First-principles data

With RPBE, we obtain for fcc Rh Σ27 (1 -4 1)/(-11 -4 5) asymmetric grain boundary (θ = 35.4°) with interstitial C (site ranked 3 of 129 from the most stable by a learned potential, 1.09 solute atoms per nm²) (remark: not checked against measurements) a solute energy relative to that at its most favourable site in bulk Rh (negative values indicate a segregation tendency) of -0.81 eV.